Computed values

Compound, Space group, Case, Functional, E_vac − EF [eV]
MnCo2As, Fm-3m, (100) face, DFT-r2SCAN, 4.86
CsCuScTe3, Cmcm, (152) surface, r2SCAN+rVV10, 3.77
TaCr2, Fd-3m, "(211) face, spin polarization neglected", r2SCAN+rVV10, 4.34
Mo6OsGe, Pm-3, (110) face, DFT-r2SCAN, 4.24
MgNi, P4/mmm, "(211) face, spin polarization neglected", DFT-r2SCAN, 3.73
beta1-Cu3Al, -, (331) face, DFT-r2SCAN, 4.61
Na4Ag2O, I4/mmm, (101) face, DFT-r2SCAN, 2.48
PbPt6O8, Pm-3, (100) face, DFT-r2SCAN, 4.70
AuGaTe2, P42/mbc, (100) face, r2SCAN+rVV10, 4.76
Nb2RhC, R-3m, (10-11) face, DFT-PBEsol, 4.03
LiRhPdSb, P4/nmm, (113) face, DFT-r2SCAN, 4.05
In3Se4, R-3m, (0001) face, DFT-r2SCAN, 5.13